Computed values

| Crystal | Symmetry | System | Theory | Result |
|---|---|---|---|---|
| KBiNb2O6 | P4mm | - | r2SCAN | density of states within about 0.2 eV of the Fermi energy 0.363 states/eV per atom |
| tetragonal CaGa$_4$ | I4/mmm | - | LDA | density of states within about 0.2 eV of the Fermi energy 0.203 states/eV per atom |
| tetragonal YAuZnAl$_2$ | I4mm | lattice parameters set to YCuZnAl$_2$ values | PBEsol | density of states within about 0.2 eV of the Fermi energy 0.374 states/eV per atom; Drude plasma energy ħω_p averaged over directions 5.480 eV; ab-plane unscreened plasma frequency 5.599 eV; Drude plasma frequency for light polarized along c 5.233 eV; directionally averaged resistivity–mean free path product 12.57 10⁻¹⁶ Ω m²; basal-plane resistivity scaling figure of merit (ρ$_{0λ}$) 12.13 10⁻¹⁶ Ω m² |
| tetragonal Hf$_2$SnSb$_3$ | P$\bar{4}$m2 | - | HSE06 | density of states within about 0.2 eV of the Fermi energy 0.337 states/eV per atom |